When W on Ti's site in rutile TiO2 (space group P42/mnm) (charge +1, spin 1/2, about D2h symmetry, nucleus: Ti with 6 O at 1.93 to 1.99 Å, 2.98 Å from the atom with the most spin, mean of 2 alike) is calculated with DFT-HSE06 (remark: not checked against measurements), the ⁴⁷Ti quadrupolar coupling constant is -14.8 MHz and the EFG asymmetry parameter η is 0.75.